Simulation summary

* AuSbTe2 in Cmmm: r²SCAN electronic DOS in a window of about ±0.4 eV centered on the Fermi energy 0.451 states/eV per atom
* Ba2CaYTe4 in P2/m, Zr at the Y position, 1 in 4: r²SCAN electronic DOS in a window of about ±0.4 eV centered on the Fermi energy 0.345 states/eV per atom
* Ti2Pt9In in P4/mmm, neutral Pt vacancy (site 3 of 4), 24-atom cell: v2-sregTM electronic DOS in a window of about ±0.4 eV centered on the Fermi energy 0.452 states/eV per atom
* D019 WIr3, Cd at the W position, 1 in 6: GGA-PBEsol electronic DOS in a window of about ±0.4 eV centered on the Fermi energy 0.473 states/eV per atom
* B2 TiRu in Pm-3m, Pb at the Ru position, 1 in 16: LDA (VWN) electronic DOS in a window of about ±0.4 eV centered on the Fermi energy 0.470 states/eV per atom
* Hf3Zr4TiN8 in R-3m: GGA-PBEsol electronic DOS in a window of about ±0.4 eV centered on the Fermi energy 0.331 states/eV per atom
* W5Si3 in C2/c, Zr substituting for W (15-fold site), 1 in 20: AM05 electronic DOS in a window of about ±0.4 eV centered on the Fermi energy 0.527 states/eV per atom
* Nb3Mo4 in R-3: SCAN+rVV10 electronic DOS in a window of about ±0.4 eV centered on the Fermi energy 0.589 states/eV per atom
* SrRu2GeP in I4mm, Fe substituting for Ru, 1 in 10: r²SCAN electronic DOS in a window of about ±0.4 eV centered on the Fermi energy 0.460 states/eV per atom
* U2N2Te in I4/mmm, O at the N position, 1 in 10: DFT-LDA electronic DOS in a window of about ±0.4 eV centered on the Fermi energy 1.849 states/eV per atom, spin polarisation near the Fermi level 81.63 %, net spin magnetic moment per cell 20.87 μ_B, max. atomic spin moment ms 1.558 μ_B
* Sr2IrAuC in P4/mmm, Ba at the Sr position, 1 in 12: r²SCAN electronic DOS in a window of about ±0.4 eV centered on the Fermi energy 0.341 states/eV per atom
* Zr3Ir4 in R-3: GGA-PBEsol electronic DOS in a window of about ±0.4 eV centered on the Fermi energy 0.598 states/eV per atom
* Si4C in I4_1/amd, As at the Si position (next to 2 C), 1 in 40: GGA-PBEsol electronic DOS in a window of about ±0.4 eV centered on the Fermi energy 0.145 states/eV per atom
* Ag2Ti2HfS6 in P-31m, Mg substituting for Ti, 25% Mg: r²SCAN electronic DOS in a window of about ±0.4 eV centered on the Fermi energy 0.450 states/eV per atom
* Pt2ZnAu in C2/c: DFT-LDA electronic DOS in a window of about ±0.4 eV centered on the Fermi energy 0.506 states/eV per atom
* Heusler FeCo2Ge in Fm-3m: r2SCAN+rVV10 electronic DOS in a window of about ±0.4 eV centered on the Fermi energy 0.250 states/eV per atom, spin polarisation near the Fermi level 18.48 %, max. atomic spin moment ms 3.138 μ_B